Compound  Space group  System  Functional  Remark  Result  experimental value
rhombohedral Zn3Pd2  R-3m  -  PET-MAD-S 1.6 (machine-learned potential)  -  compression modulus 118 GPa  -
LaZnSi  P4/nmm  -  HSE06  -  cell volume per atom 23.3 Å³ per atom  -
triclinic MoYLa2O6  P1  -  WC  not the ground state  highest spin magnetic moment among all atomic sites 2.342 μ_B  -
rhombohedral PtNa2Br6  R-3  -  HSE06+D3(BJ)  -  formation energy from the elements -1.17 eV atom⁻¹  PtNa2Br6 (phase not stated): formation enthalpy = -221.8 kcal/mol (298 K)
rhombohedral Pb2TlKCl6  R3  -  PBEsol  without LO-TO splitting  highest optical phonon frequency at Γ 234 1/cm  -
orthorhombic Ni2Al3  Immm  +2% equibiaxial strain in (100)  PBEsol  without LO-TO splitting  highest optical phonon frequency at Γ 338 1/cm  -
MgH4O2Br2  C2/m  -  DSH  -  calculated bandgap 7.91 eV  -
trigonal Al3Cu2Rh  P-3m1  -  PBEsol  -  C33 309.1 GPa; C44 52.72 GPa; isotropically averaged Drude plasma energy 6.031 eV; intraband plasma energy for polarisation parallel to the basal plane 6.448 eV; bare c-axis plasma frequency ω_p,c 5.094 eV; product of resistivity and electron mean free path, averaged over directions 12.18 10⁻¹⁶ Ω m²  -